First-principles data

We ran r2SCAN on Mg2Nb2Zr (space group I4/mmm, no. 139) and found that its volume is 20.2 Å³ per atom.